Calculated properties

At the r2SCAN+rVV10 level, a single Ru adatom on bare ZrN(100) (remark: the program warned about an electronic state) shows a nearest-neighbor Zr distance at the saddle point of the minimum-barrier hop of 2.49 Å, a saddle-point height over the outermost atom of the clean surface, lowest-energy hopping path of 1.86 Å, a Bader charge at the transition state for the most favourable hop of -0.63 e and a magnitude of the Hirshfeld atomic spin population N↑ − N↓ of the adatom at the easiest hop's saddle point of 1.79 μB.